At the DFT-PBEsol level, tetragonal NaCd4Bi3 (space group P4/mmm, tetragonal) (remark: without LO-TO splitting) shows a highest Γ-point phonon frequency of 114 cm-1. According to DFT-r2SCAN, hexagonal FePdS2 (space group P-6m2, hexagonal) (at 8 GPa) (remark: doubtful) has a magnetization M of 0.6 μB/atom. At the evGW0@r2SCAN level, tetragonal Be2HgZn2Te5 (space group I-4m2, tetragonal) shows a theoretical band gap of 2.2 eV. According to r2SCAN+D3(BJ), hexagonal TaW3Se6Te2 (space group P-6m2, hexagonal) has an average DOS within approximately ±0.4 eV of the Fermi level of 0.256 states/eV per atom.